Simulation summary

## VSn4 [Im-3m]
r2SCAN results
σ_abs/V for a small spherical nanoparticle in water at λ = 400–700 nm: 12 μm²/μm³
σ_abs/V for a small spherical nanoparticle in water at λ = 700–1350 nm: 3.3 μm²/μm³

## PaCr2Li3Se6 [C2/m]
r2SCAN results
N(EF) including spin-orbit coupling: 0.29 per eV per atom

## BaLa2Ru [R3m]
r2SCAN results
σ_abs/V for a small spherical nanoparticle in water at λ = 400–700 nm: 17 μm²/μm³
σ_abs/V for a small spherical nanoparticle in water at λ = 700–1350 nm: 6.0 μm²/μm³

## IrFeY [Imma]
r2SCAN results
mean ε2 over 800–2500 nm (interband only, no Drude term): 37

## URb2S2Br2 [I4/mmm]
r2SCAN+rVV10 shifted to the HSE06 gap results
static refractive index n(0): 1.95
electronic contribution to the dielectric constant: 3.78
n at 589 nm: 2.05
birefringence in the long-wavelength limit: 0.215
birefringence at 589 nm: 0.316
direct absorption edge (α = 1 μm⁻¹): 2.71 eV

## CsNa2Be6B5O15 [C2]
r2SCAN results
elastic stiffness constant C44: 68.2 GPa
elastic stiffness constant C55: 60.7 GPa
elastic stiffness constant C66: 18.3 GPa
elastic stiffness constant C15: -12.3 GPa
elastic stiffness constant C25: 8.9 GPa
elastic stiffness constant C35: 38.4 GPa

## SnAlSbO6 [P-31c]
r2SCAN results
bulk modulus K: 214 GPa

## AlCuNi [Pnma]
r2SCAN results
color coordinate L*: 81
redness (a*): -3
CIELAB b*: 12
C*ab: 12

## γ-PdCl2
r2SCAN+rVV10 results
chlorine electric field gradient (Vzz): -19.9 ×10²¹ V/m²
η of the EFG at Cl: 0.62
absolute value of eQV_zz/h at the chlorine nucleus: 39.2 MHz
highest Cl NQR frequency: 20.8 MHz

## Tl2ZrI4Br2 [C2/m]
r2SCAN+rVV10 results
formation energy from the elements: -1.07 eV per atom

## Cr5InSe8 [C2/m]
r2SCAN shifted to the HSE06 gap results
static refractive index n(0): 3.56
electronic contribution to the dielectric constant: 12.7
n at 589 nm: 3.56
birefringence in the long-wavelength limit: 0.221
birefringence at 589 nm: 0.889
direct absorption edge (α = 1 μm⁻¹): 1.16 eV

## In2Pd8Hf [C2/m]
r2SCAN results
reflectivity at 450 nm: 54 %
reflectivity at 550 nm: 54 %
reflectivity at 633 nm: 57 %
reflectivity at 650 nm: 57 %

## Hf3CeO8 [P1]
r2SCAN results
cerium electric field gradient (Vzz): 9.17 ×10²¹ V/m²
η of the EFG at Ce: 0.90

## C14H24Si2 [C2/m]
r2SCAN+rVV10 results
electron effective mass me* at 3° from c: 1.3 m_e
electron m* (∥ b): 9.6 m_e
conduction-band effective mass 3° off the bc-plane normal: 12 m_e

## NpFr3Cl6 [C2/m]
r2SCAN+U results
Np magnetic moment: 3.70 μ_B

## GaRh6Ti [P4/mmm]
r2SCAN results
titanium electric field gradient (Vzz): -1.40 ×10²¹ V/m²
η of the EFG at Ti: 0.00
absolute value of eQV_zz/h at the titanium nucleus: 8.35 MHz
highest Ti NQR frequency: 1.79 MHz
gallium electric field gradient (Vzz): 0.62 ×10²¹ V/m²
η of the EFG at Ga: 0.00